[r2SCAN on HSE06 geometries] GaN (gallium(III) nitride), Ca_Ga-Sc_Ga associate, charge 0, spin 1/2, about C1 symmetry, nucleus: Ga with 4 N at 1.92 to 1.96 Å, 1.96 Å from the atom with the most spin, the higher in isotropic coupling's size of 2 such (remark: the isotropic part lacks core polarization; in a test radical the isotropic part was over 25% off the all-electron value): A_iso(⁶⁹Ga) = -90.2 MHz, axial hyperfine coupling constant b of ⁶⁹Ga (with A∥ = a + 2b) = 2.09 MHz
[HSE06] zinc-blende GaAs (space group F-43m), Ga on As's site next to a vacancy of As, charge 0, spin 1/2, about C1 symmetry, nucleus: Ga with 3 As at 2.43 to 2.51 Å and 1 Ga at 2.48 Å, 2.48 Å from the atom with the most spin (remark: the isotropic part lacks core polarization): A_iso(⁶⁹Ga) = 488 MHz, axial hyperfine coupling constant b of ⁶⁹Ga (with A∥ = a + 2b) = 38.7 MHz